Simulation summary

Formula, Space group, System, Method, Remark, Result
GaMoNbTi, No. 99, "Pb(Ga) defect, 1 in 8", GGA-PBEsol, -, N(E) within ~0.4 eV of E_F 0.534 states/eV per atom
ordered Cd0.8Zn0.2S0.8Te0.2(010), No. 44, 8.3 Å film, LDA, -, computed bandgap energy 0.89 eV
YbPd3, Pm-3m, -, GGA-PBEsol, -, N(E) within ~0.4 eV of E_F 4.607 states/eV per atom; shear modulus (VRH average) 49.79 GPa; modulus of elasticity (Hill average) 133.5 GPa; elastic stiffness c11 176.7 GPa; elastic stiffness c12 120.8 GPa; elastic stiffness c44 73.29 GPa
Ag3PtMg2O6(100), No. 12, 7.6 Å film, mBEEF, -, computed bandgap energy 0.00 eV
AgPt8, No. 162, -, EAM (force field), -, average volume per atom 15.0 Å3/atom
Mg3CdIr4Rh4Al4, P-43m, -, TASK, doubtful, N(E) within ~0.4 eV of E_F 0.296 states/eV per atom
ZnNiLa2O6, No. 12, "neutral V(La) defect, 40-atom cell", HSEsol, doubtful, computed largest gap near E_F 0.670 eV; total spin magnetic moment of the cell 3 μ_B
HfPbK2Se4, No. 10, "Ta(Hf) defect, 1 in 4", LDA, -, computed gap between the highest occupied and lowest unoccupied levels 0.000 eV